HSE06 on r²SCAN geometries predicts that an In atom (bonded to 6 O; 3.66 Å from the defect) at an O vacancy holding one H (charge -1; as H on metal; the missing O was bonded to 2 Ga and 1 Zn; nearest metals Ga at 1.9 Å, Zn at 2.1 Å, Ga at 2.7 Å, Ga at 3.1 Å and Zn at 3.4 Å) in InGaZnO₄ (amorphous) (remark: such values missed their lab check, which had only other elements; a learned potential made the glass; it may ionize in a larger cell; metals trap two of the electrons, and in HSE06 such forms are almost never as stable as charge +1; the sign means little, as η is near 1) has a C_Q(¹¹⁵In) of -172 MHz.